Calculations on a free-standing [100] NW (diameter 0.65 nm) of iridium (Fm-3m) (9 atoms per unit cell, T = 300 K, transport along the wire axis) with PBEsol on rescaled r2SCAN geometries (remark: not checked against measurements; functionals differ widely on its moments; its moments gain little, and may vanish with more k-points) yield a ballistic conductance of 4.04 G₀, a ballistic conductance per cross-sectional area of 0.946 ×10¹⁵ S/m², a ratio to the bulk's ballistic conductance per area of 0.460 and a ratio to the bulk's conductivity (at the same constant relaxation time) of 0.166.

Calculations on a free-standing [100] NW (diameter 0.86 nm) of platinum (Fm-3m) (15 atoms per unit cell, T = 300 K, transport along the wire axis) with r2SCAN on rescaled PBEsol geometries (remark: not checked against measurements) yield a ballistic conductance (Fermi level shifted by -0.2 eV) of 6.17 G₀, a ballistic conductance (Fermi level shifted by -0.1 eV) of 5.38 G₀, a ballistic conductance (Fermi level shifted by +0.1 eV) of 4.04 G₀ and a ballistic conductance (Fermi level shifted by +0.2 eV) of 5.29 G₀.

With RPBE on rescaled r2SCAN geometries, we obtain for a free-standing [10-10] NW (diameter 0.61 nm) of ruthenium (P6_3/mmc) (10 atoms per unit cell, T = 300 K, transport along the wire axis) (remark: not checked against measurements; functionals differ widely on its moments) a ballistic conductance of 3.82 G₀, a ballistic conductance per cross-sectional area of 1.01 ×10¹⁵ S/m², a ratio to the bulk's ballistic conductance per area of 0.727, a ratio to the bulk's conductivity (at the same constant relaxation time) of 0.273 and a share of the ballistic conductance in the majority spin channel of 57 %.

Calculations on a free-standing [111] NW (diameter 1.56 nm) of Al1 Ir1 (Pm-3m) (longitudinal transport at 300 K, one 74-atom Al37Ir37 unit per period) with r²SCAN (remark: not checked against measurements; the k-mesh may miscount a channel) yield a ballistic conductance (Fermi level shifted by -0.2 eV) of 7.85 G₀, a ballistic conductance (Fermi level shifted by -0.1 eV) of 10.5 G₀, a ballistic conductance (Fermi level shifted by +0.1 eV) of 8.55 G₀ and a ballistic conductance (Fermi level shifted by +0.2 eV) of 7.90 G₀.